DFT results

With DFT (r2SCAN), we obtain for the (112) HfNiAl surface [Imma] (non-spin-polarized) a surface formation energy of 2.25 J m-2.
Calculations on the (110) calcium bismuth tantalate surface [Cmc2_1] with DFT (r2SCAN) yield a surface formation energy of 1.09 J m-2.
Calculations on the (111) Tb5Ag2Sb surface [Pna2_1] with r²SCAN+rVV10 yield a surface formation energy of 1.19 J m-2.
With r²SCAN+rVV10, we obtain for the (111) Li3IrPd4Zn4In4 surface [Fm-3m] a surface formation energy of 1.15 J m-2.
With r²SCAN+rVV10, we obtain for the (0001) dizirconium carbide surface [R-3m] a surface formation energy of 1.80 J m-2.
Calculations on the (10-11) hexagonal Laves phase HfAl2 surface with DFT (r2SCAN) yield a surface formation energy of 1.84 J m-2.
Calculations on the (10-11) Li2PtSi3 surface [P6_3/mmc] with DFT (r2SCAN) yield a surface formation energy of 1.15 J m-2.
Calculations on the (112) λ-praseodymium orthoborate surface with DFT (r2SCAN) yield a surface formation energy of 0.97 J m-2.
With DFT (r2SCAN), we obtain for the (102) AgHg2GaSe4 surface [I-4] a surface formation energy of 0.26 J m-2.
Calculations on the (114) surface of Y2ThNi2 [Immm] (no spin) with DFT (r2SCAN) yield a surface formation energy of 1.17 J m-2.
With r²SCAN+rVV10, we obtain for the (331) Ga4As3P surface [P-43m] (remark: may be polar) a surface formation energy of 1.10 J m-2.
Calculations on the (0001) Al2Ta3Si2S12 surface [P-62m] with DFT (r2SCAN) yield a surface formation energy of 0.04 J m-2.
Calculations on the (101) Ca3Al2Te2O12 surface [I4_1/acd] with DFT (r2SCAN) (remark: may be polar) yield a surface formation energy of 1.44 J m-2.
Calculations on the (10-10) Ta4CN3 surface [P6_3/mmc] with DFT-PBEsol yield a surface formation energy of 2.91 J m-2.
With DFT (r2SCAN), we obtain for the (301) surface of VPt8 [I4/mmm] a surface formation energy of 1.81 J m-2.
Calculations on the (10-1) surface of Ga6Te5Se [P-1] with r²SCAN+rVV10 yield a surface formation energy of 0.12 J m-2.